Calculated properties

PBEsol ΔSCF on r2SCAN geometries run on IGZO (InGaZnO4) [P2/m], complex of an O vacancy and an interstitial H atom, Ga and Zn ordered in rows, charge +1, on the O site with 2 Ga at 1.88 to 2.15 Å and 2 Zn at 1.97 Å, atom: Ga with 1 H at 1.77 Å and 4 O at 1.89 to 2.09 Å, 1.8 Å from the defect (remark: such values missed their lab check, which had only other elements) finished: ΔBE(Ga 2p) vs. defect-free bulk = 0.53 eV